Mg3Ir3Ga2B (P-62m); r²SCAN; d_NN(Ir–B) 2.27 Å; d_NN(Mg–B) 2.57 Å; d_NN(Ir–Ga) 2.64 Å
MnSc3Se6 (R3); r²SCAN; DOS at the Fermi level 0.40 per eV per atom
Mg10Ir19B16 (I-43m); r²SCAN; plasma frequency 2.05 eV; Fermi velocity v_F (rms) 2.79 ×10⁵ m/s; ρ·λ 35.4 ×10⁻¹⁶ Ω m²
Ba3ZnB5O10(PO4) (Pmn21); r²SCAN; P 3p electron count per atom (filled states) 1.1; VBM-referenced center of mass of the occupied P 3p partial DOS -4.57 eV; O 2p electron count per atom (filled states) 5.1; VBM-referenced center of mass of the occupied O 2p partial DOS -2.74 eV
KHgOCl (Pmma); r²SCAN+rVV10; atomic volume 26.4 Å^3/atom
Mg3Sb (I4/mmm); r²SCAN; enthalpy of formation -0.18 eV atom⁻¹
Cu4CrTe4 (I-42m, tetragonal); HSE; computed band gap 0.00 eV
YPd2O4 (I41/a); r²SCAN; average net Bader charge per Y atom 2.28 e; average net Bader charge per Pd atom 1.02 e; average net Bader charge per O atom -1.08 e
Mg4GaSi3 (Pmm2); r²SCAN; worst-axis ρ_0λ 23.1 ×10⁻¹⁶ Ω m²
NaTlRuF6 (P312, trigonal); r²SCAN; density-of-states mass of conduction electrons 6.0 m_0; effective density of states in the conduction band at room temperature 3.7e+20 cm⁻³; energy separation to the next conduction band of the same spin 0.01 eV; energy separation to the opposite-spin conduction band minimum 1.66 eV; hole effective mass m_h* 13 m_0; valence-band density-of-states effective mass 8.8 m_0
Zr5CS5 (C2/m, monoclinic); r²SCAN; C_abs/V of a small sphere in water (400–700 nm) 27 μm²/μm³; C_abs/V of a small sphere in water (700–1350 nm) 4.6 μm²/μm³
NpFe (Fd-3m, cubic); r²SCAN; net magnetization 0.52 μB/atom